{"compound": "AuB7Ti4", "space_group": "No. 164", "method": "r2SCAN, for its lowest face", "E_surf [J m⁻²]": 0.92, "WF [eV]": 4.00}
{"compound": "NaO12Sr9Tl5", "space_group": "No. 157", "system": "(10-10) slab", "method": "r2SCAN+rVV10", "surface energy γ [J m⁻²]": 0.96}
{"compound": "Ce6Cu2O16Zr", "space_group": "No. 70", "method": "r2SCAN+U", "volume per atom [A^3/atom]": 12.8}
{"compound": "As6O25Si5", "space_group": "No. 2", "method": "r²SCAN", "volume per atom [A^3/atom]": 13.3}
{"compound": "AlPd7", "space_group": "No. 225", "method": "r²SCAN", "formation enthalpy [eV per atom]": -0.31}
{"compound": "InS", "space_group": "Pnnm", "method": "r²SCAN", "crystallographic density D_x [g/cm3]": 4.91, "E_hull (compound itself excluded from the hull) [meV atom⁻¹]": -37, "atomisation energy per atom [eV per atom]": 3.38, "lab value": "density = 5.18 g/cm³"}
{"compound": "La10N2Na8S17", "space_group": "No. 8", "method": "r²SCAN", "crystallographic density D_x [g/cm3]": 3.86, "E_hull (compound itself excluded from the hull) [meV atom⁻¹]": 5, "atomisation energy per atom [eV per atom]": 4.99}
{"compound": "In3P4Tl", "space_group": "No. 121", "method": "r2SCAN+rVV10", "net magnetic moment μ [μ_B/atom]": 0.00}
{"compound": "ordered In0.2Ga0.8Sb", "space_group": "No. 36", "method": "HSE06", "calculated VBM–CBM gap [eV]": 0.61}
{"compound": "Bi2O4Pt", "space_group": "No. 64", "method": "r2SCAN+D4", "shear modulus μ [GPa]": 22, "Young's modulus (Y) [GPa]": 56}
{"compound": "BiNi10Se3Ta2", "space_group": "No. 38", "method": "r2SCAN+rVV10", "E_exfol [meV/Å^2]": 41.1, "exfoliation energy excluding the vdW contribution [meV/Å^2]": 16.4}
{"compound": "PdRhSe2S2", "space_group": "Pca21", "system": "(010) surface", "method": "r²SCAN", "E_vac − E_F [eV]": 4.60}
{"compound": "IrO4Pb2", "space_group": "No. 55", "method": "r²SCAN", "volume per atom [A^3/atom]": 16.5}
{"compound": "lithium borocarbide", "space_group": "No. 194", "system": "start: r²SCAN", "method": "GW (G0W0 from r2SCAN)", "calculated VBM–CBM gap [eV]": 1.72}
{"compound": "ordered RaIn1.75Al0.25Te4", "space_group": "No. 6", "method": "r2SCAN+rVV10", "net magnetic moment μ [μ_B/atom]": 0.00}
{"compound": "CuInS4Si", "space_group": "No. 82", "system": "(110) slab", "method": "the study of adsorption in HSE06 (starting from r2SCAN+rVV10's structures)", "hydrogen adsorption energy calculated with the HSE06 hybrid functional [eV]": -0.22}
{"compound": "B4Ti", "space_group": "No. 12", "system": "(001) slab", "method": "r²SCAN", "surface energy γ [J m⁻²]": 2.15}
{"compound": "LaPt", "space_group": "P63/mmc", "method": "PBEsol", "average vacancy-set energy [eV]": 1.71}
{"compound": "Hf9SeW4", "space_group": "No. 194", "system": "(11-20) slab", "method": "r²SCAN", "surface energy γ [J m⁻²]": 1.92}
{"compound": "LaMgPd", "space_group": "P-62m", "method": "r2SCAN+rVV10", "bulk elastic modulus [GPa]": 65}
{"compound": "PdCr2O6", "space_group": "P42/mnm", "system": "(110) surface", "method": "r²SCAN", "E_vac − E_F [eV]": 6.47}
{"compound": "AgCsSiTe3", "space_group": "No. 12", "system": "V_Ag center", "method": "the study of a defect (r2SCAN+rVV10, against HSE06's band edges, with one trapped carrier's self-interaction removed)", "E_form (mid-gap Fermi level, growth conditions favoring the defect) [eV]": 0.53}
{"compound": "N2SrTa", "space_group": "No. 11", "method": "r2SCAN+rVV10", "shear modulus μ [GPa]": 56, "Young's modulus (Y) [GPa]": 146}
{"compound": "In2RbSe6Y3", "space_group": "No. 2", "method": "r2SCAN+rVV10", "E_hull (compound itself excluded from the hull) [meV atom⁻¹]": 20}
{"compound": "Mg2GeO4", "space_group": "Pnma", "system": "(121) surface", "method": "r2SCAN+rVV10", "remark": "perhaps lowered by a distortion", "surface energy γ [J m⁻²]": 1.55}
{"compound": "Bi3In5O", "space_group": "No. 140", "system": "(001) slab", "method": "PET-MAD, on structures that it relaxed and DFT didn't", "remark": "on the In side of (001), with the saddle 0.28 eV below the gas", "E_a(H2O(g) dissociative adsorption, MLIP//MLIP) [eV]": 0.00}
{"compound": "Hf2In", "space_group": "P63/mmc", "method": "r²SCAN", "volume per atom [A^3/atom]": 22.8}
{"compound": "F5GaPb", "space_group": "No. 19", "system": "(100) slab", "method": "r²SCAN", "surface energy γ [J m⁻²]": 0.21}
{"compound": "CoNi3", "space_group": "No. 166", "system": "(0001) slab, slab: large", "method": "BEEF-vdW, on RPBE's structures", "BEEF-vdW oxygen adsorption energy E_ads [eV]": 0.31}
{"compound": "AlPSe4SiZn2", "space_group": "No. 82", "method": "r²SCAN", "bulk elastic modulus [GPa]": 53}
{"compound": "Ba2C6PtZn", "space_group": "No. 187", "method": "r2SCAN+rVV10", "formation enthalpy [eV per atom]": -0.34}
{"compound": "Au2C3Zr4", "space_group": "No. 164", "method": "r²SCAN", "calculated VBM–CBM gap [eV]": 0.00}